Compound & Symmetry & System & Theory & Result \\
\hline
trigonal Cd₂Hg₂LaCs & P3̄m1, No. 164 & - & DFT-r2SCAN & volume 33.7 Å³/atom \\
rhombohedral Sn₂Na₅ & R3̄m, No. 166 & - & DFT-r2SCAN & density 3.11 g/cm³; energy above competing phases -1 meV/atom; cohesive energy 1.94 eV/atom; states at Fermi level 0.25 per eV per atom \\
trigonal TiGe₂O₆ & P3̄1m, No. 162 & - & DFT-r2SCAN & volume 9.6 Å³/atom \\
monoclinic BeFeLaB & Pc, No. 7 & no spin & r2SCAN+rVV10 & density 6.24 g/cm³; cohesive energy 4.82 eV/atom; states at Fermi level 0.628 per eV per atom \\
NbPtSi & Pnma & - & r2SCAN, for the best-conducting or the mean polarisation & energy of the lowest plasmon for the best-conducting or the mean polarisation 21.65 eV \\
orthorhombic GaPtSi & Pnma, No. 62 & - & DFT-PBE & net magnetic moment 0.00 μB/atom \\
Th2SiI2 & P-3m1 & - & rev-vdW-DF2 & density 7.24 g/cm³; states at Fermi level 0.40 per eV per atom \\
tetragonal CsLuC₂O₆ & I4̄m2, No. 119 & - & DFT-HSE06 & volume 17.1 Å³/atom \\